Simulation summary

Within r²SCAN, an O atom (bonded to 1 In, 1 Ga and 1 Zn; 2.73 Å from the defect) at interstitial H (charge +1; as a hydroxyl; nearest metals Zn at 2.2 Å, Zn at 2.5 Å, In at 2.6 Å, In at 2.8 Å and In at 2.8 Å) in a-InGaZnO (In:Ga:Zn = 1:1:2) (remark: not checked against measurements; a learned potential made the glass; without the cell's charged background, about 0.2 eV higher per unit of positive charge; with the core hole its sign may differ) is found to have an initial-state ΔBE(O 1s) vs. the O mean in the defect-free film of -0.59 eV and an initial-state O 1s core-level binding energy shift relative to the same atom in the defect-free structure of 0.11 eV.
The reaction Ru(PhEt)(Et-chd·H)* + H2 → Ru(Et-chd·H)(H2)* + PhEt (with further changes of bonds) on methylated amorphous SiO2 (a model of SiOCH), with 2.8 Si-CH3 and 1.4 OH per nm², carrying the product of O-H* + Ru(PhEt)(Et-chd) → O-Ru(PhEt)(Et-chd·H)* (1.45 nm² surface unit cell) was studied in rev-vdW-DF2//r²SCAN+rVV10 (remark: not checked against measurements; a structure isn't fully relaxed; one patch of a glass that a learned potential made; other bonds change too; the slab may have a lower form), where its reaction energy from the separated reactants to the adsorbed products equals -0.06 eV, its ΔE_rxn (separated reactants → separated products) equals 0.43 eV and its energy cost of desorbing the volatile by-product equals 0.49 eV.
Ru(acac)(CO)2 adsorbed on Al-terminated RuAl(100) (acac: acetylacetonate) was studied in rev-vdW-DF2 (remark: this method missed its lab check), where its ΔE_f [Ru(s), CH₄(g), H₂O(g), H₂(g) reference] equals 5.46 eV.
An O atom (bonded to 2 In and 2 Zn at 1.99 to 2.26 Å) in reduced-density amorphous InGaZnO₄ (ρ = 5.24 g cm⁻³) (pristine, quenched model 1) was studied in r²SCAN (remark: such values missed their lab check; a learned potential made the glass), where its nuclear quadrupole coupling constant C_Q of ¹⁷O equals -1.62 MHz and its EFG asymmetry parameter η equals 0.66.